Calculated properties

Within DD-RSH-CAM, tungsten-site sodium (Na_W) in 2H-tungsten(IV) selenide [P63/mmc] is found to have a highest stable charge of 0.00 e and a lowest stable charge of -2 e.